## bare Pt(111), Al atom (in AlCl2; bonded to 2 Cl, and to 2 Pt of the surface) of the adsorbed product of the step AlCl3 → AlCl2* + Cl*, coverage 0.94 per nm²
r2SCAN+rVV10 results
remark: the program warned about the relaxation's electronic state; the product may have lower forms
minimum Al–Cl bond length: 2.09 Å
longest Al–Cl bond: 2.21 Å
bond length between adsorbate Al and surface Pt: 2.42 Å
height above the topmost non-hydrogen atom of the adsorbate-free surface: 2.0 Å

## clean Al(111) surface, Al atom (in AlCl2; bonded to 2 Cl, and to 2 Al of the surface) of the adsorbed product of the step AlCl3 → AlCl2* + Cl*, at a coverage of 0.91/nm²
r2SCAN+rVV10 results
remark: the product may have lower forms
minimum Al–Cl bond length: 2.10 Å
longest Al–Cl bond: 2.24 Å
shortest bond length Al-Al (to the surface): 2.62 Å
longest bond length Al-Al (to the surface): 2.63 Å
height above the topmost non-hydrogen atom of the adsorbate-free surface: 2.1 Å